Computed values

| Compound | System | Functional | Remark | ¹⁷O C_Q [MHz] | Asymmetry parameter η of the electric field gradient tensor |
|---|---|---|---|---|---|
| low-density a-InGaZnO4 (ρ = 5.53 g/cm³) | O atom (bonded to 2 In and 2 Zn; to 2 In and 1 Zn without the defect; 2.89 Å from the defect) at an O vacancy (charge 0; the missing O was bonded to 1 In and 2 Ga; nearest metals Ga at 1.5 Å, In at 1.7 Å, Ga at 2.5 Å, Zn at 3.3 Å and In at 3.4 Å) | r2SCAN meta-GGA | such values missed their lab check; a learned potential made the glass | -2.74 | 0.47 |